Calculated properties

Formula; Functional; Result
P-1 CaGe2O5(10-1) on P3221 SiO2(10-10); r2SCAN+rVV10; shortest distance across 1.56 Å
Pnma Ca3SiO(100)/Fd-3m C(111) interface; r2SCAN+rVV10; shortest distance across 1.96 Å
P6422 TaSi2(10-10) on P212121 Ag2SiO3(010); r2SCAN+rVV10; "shortest distance across 1.70 Å; interface dipole -1.66 eV"
I41/amd TiO2(112)/I-4 Cu2ZnSnS4(100) interface; r2SCAN+rVV10; shortest distance across 1.99 Å
Fm-3m Cu(111)/P-4m2 HgCdTe2(112) [zincblende (110)] interface, fit 4; r2SCAN+rVV10; "shortest distance across 2.54 Å; interface dipole 0.500 eV"
Im-3m Cr(100) on I-42m Ag2BaGeS4(001); r2SCAN+rVV10; "shortest distance across 2.33 Å; interface dipole -1.42 eV"
Pm-3m ScAl3(100) on Fm-3m Rb2O(111), fit 2; r2SCAN+rVV10; "shortest distance across 3.63 Å; interface dipole 2.74 eV"
C2/c Pd5B2(100)/R-3m GeSb2Te4(0001) interface; r2SCAN+rVV10; "shortest distance across 2.56 Å; interface dipole 0.0166 eV"
Fm-3m Co2FeAl(110)/Fd-3m Si(100) interface, fit 3; r2SCAN+rVV10; "shortest distance across 2.13 Å; interface dipole -0.189 eV"
R-3m Bi4Se3(0001)/P63mc CdSe(10-10) interface; r2SCAN+rVV10; "shortest distance across 3.22 Å; interface dipole -0.756 eV"
Pm-3m CuAu3(100)/Fd-3m ZnGa2O4(100) interface; r2SCAN+rVV10; "shortest distance across 1.87 Å; interface dipole -1.21 eV"
I4/mmm MoSi2(101) on C2/m BaBiO3(010); r2SCAN+rVV10; "shortest distance across 1.64 Å; interface dipole 0.594 eV"
Fm-3m NbN(100)/I-42d CdGeAs2(101) interface; r2SCAN+rVV10; "shortest distance across 2.58 Å; interface dipole -1.41 eV"
Pm-3m NbO(100) on Imma Zn2SnO4(001) [spinel (100)]; r2SCAN+rVV10; "shortest distance across 2.09 Å; interface dipole -0.0822 eV"
P-3m1 PtTe2(0001)/Pm-3m ScF3(110) interface; r2SCAN+rVV10; "shortest distance across 3.10 Å; interface dipole -0.485 eV"
Im-3m Na(110)/Fm-3m SrF2(110) interface, fit 2; r2SCAN+rVV10; "shortest distance across 2.34 Å; interface dipole 1.81 eV"